Calculated properties

crystal  case  method  remark  quadrupole coupling C_Q of ¹⁷O [MHz]
a-InGaZnO4 (cooling rate 3 K/ps)  O atom (bonded to 1 In, 2 Ga and 1 Zn; 3.80 Å from the defect) at an O vacancy (charge 0; the missing O was bonded to 3 In; nearest metals In at 1.7 Å, In at 2.1 Å, In at 2.4 Å, Ga at 2.9 Å and Ga at 3.5 Å)  LAK on r2SCAN geometries  such values missed their lab check; a learned potential made the glass  -2.43